1. L12 VPd3, under uniaxial strain of +4.5% in the [001] direction, other dimensions fixed: r²SCAN+SOC largest orbital moment on one atom, in size 0.027 μB
2. Mg2Sc2Co [No. 139], under 4 GPa: PBEsol+SOC largest orbital moment on one atom, in size 0.031 μB